Computed values

Formula	Space group	Functional	Result
monoclinic Ni3CoSe8	C2/m	r2SCAN+rVV10	ε″ (interband, 3 eV) 9.8; ε″ (interband, 5 eV) 6.3
orthorhombic BiMg30NiO32	Pmmm	r2SCAN+U	m_e*[100] 0.58 mₑ; electron mass parallel to the b-axis 0.60 mₑ; effective electron mass in the c direction 0.62 mₑ
rhombohedral MnSc2HfS6	R3	DFT-r2SCAN	SOC-corrected cohesive energy 5.30 eV per atom
monoclinic CuTcCl6	C2/m	r2SCAN+rVV10 shifted to the HSE06 gap	calculated absorption onset relative to the band gap 0.36 eV; direct optical absorption onset E_onset at 10 μm⁻¹ 3.29 eV; direct absorption coefficient at 589 nm 0.00 per μm; ideal solar cell efficiency for a 0.5 μm thick absorber with direct absorption only 12.7 %
cubic La2NiRh	Fm-3m	DFT-r2SCAN	ε″ (interband, 0.5 eV) 3.8; ε″ (interband, 0.75 eV) 24; ε″ (interband, 1 eV) 29; ε″ (interband, 1.25 eV) 26; ε″ (interband, 1.5 eV) 23; ε″ (interband, 2 eV) 22
trigonal Ho2LuN3	P-3m1	DFT-r2SCAN	nearest-neighbour bond length d(Lu–N) 2.39 Å; nearest-neighbour bond length d(Ho–N) 2.42 Å
tetragonal Li2GdYF8	I-4	DFT-r2SCAN	Bader partial charge averaged over Li sites 0.92 e; Bader partial charge averaged over Gd sites 2.36 e; Bader partial charge averaged over Y sites 2.41 e; Bader partial charge averaged over F sites -0.83 e
tetragonal Ca2Pd5Zn2Bi	P4/mbm	DFT-r2SCAN	spectral reflectance R(λ) at 450 nm 55 %; spectral reflectance R(λ) at 550 nm 55 %; spectral reflectance R(λ) at 633 nm 60 %; spectral reflectance R(λ) at 650 nm 60 %